First-principles data

compound & space group & case & method & net spin moment of the cell [μB] & largest spin moment on one atom [μB] \\
\hline
rhombohedral Al2O3 & R-3 & P_O, substituted fraction x = 1/24 & r2SCAN & 0.999 & 0.355 \\